Within r2SCAN, CsCa₄As₃ in P4/mmm (remark: without LO-TO splitting) is found to have a top optical phonon of 244 cm⁻¹.
Within r2SCAN+D3(BJ), B₂PAs in I4̄2d (ε_[110] = -1.5%, uniaxial) is found to have a volume of 12.3 Å³ per atom.
Within HSE06, Mg₄IrCuIn₂ in P6̄m2 is found to have an energy of formation of -0.26 eV per atom.
In₃NP₂ in Imm2 was studied in PBEsol+D3(BJ), where its volume equals 21.5 Å³ per atom.
Within r2SCAN, Ca₄Pd₄ZnHg in C2/m is found to have a lattice constant a of 7.259 Å, a lattice constant b of 8.636 Å, a lattice constant c of 7.236 Å, a density of 6.470 g/cm³, a mean distance to the nearest neighbour of 2.758 Å and a β of the conventional cell of 105.4 °.
BSi2As in I-42d was studied in HSE06, where its calculated band gap equals 0.66 eV.
HfTiIn in P4/nmm (on the lattice of HfZrIn) was studied in HSE06, where its density of states within about 0.2 eV of the Fermi level equals 0.731 states/eV per atom.
Sr₂BaIn in P4mm (keeping the Sr₂BaAl lattice) was studied in r2SCAN (remark: without LO-TO splitting), where its top optical phonon equals 106 cm⁻¹.
Mn₄FeGa in C2/m was studied in HSE06, where its net moment equals 3.27 μB per atom.
Within r2SCAN, BaSr₂Cu₆Al₃ in C2/m (remark: doubtful: the k-mesh, or the interpolation on it, may be too coarse) is found to have a density of states within about 0.4 eV of the Fermi level of 0.519 states/eV per atom.
Within r2SCAN+D3(BJ), ZrS3 in P21/m (+3% uniaxial strain along [010], other dimensions held) is found to have a mean distance to the nearest neighbour of 2.345 Å, a shortest distance from Zr to its first shell of neighbours of 2.626 Å and a longest distance from Zr to its first shell of neighbours of 2.729 Å.
Within LDA, TaOs₂In in Fm3̄m is found to have an energy of formation of -0.05 eV per atom.